First-principles data

When a Cr-for-Al substitution (Cr_{Al}) in alpha-alumina (charge -2, spin 5/2, about C3 symmetry, nucleus: Al with 6 O at 1.78 to 2.00 Å, 3.85 Å from the atom with the most spin, mean of 3 alike) is calculated with DD-PBE0 on HSE06 geometries (remark: the isotropic part lacks core polarization), the isotropic ²⁷Al hyperfine coupling a is 1.18 MHz and the axial ²⁷Al hyperfine coupling b (A∥ = a + 2b) is 0.34 MHz. When Os on Al's site in wurtzite AlN (P63mc) (charge +2, spin 1/2, about Cs symmetry, nucleus: Al with 4 N at 1.85 to 1.98 Å, 2.99 Å from the atom with the most spin, mean of 2 alike) is calculated with DD-PBE0 on HSE06 geometries (remark: the isotropic part lacks core polarization), the isotropic ²⁷Al hyperfine coupling a is 21.0 MHz and the axial ²⁷Al hyperfine coupling b (A∥ = a + 2b) is 2.52 MHz.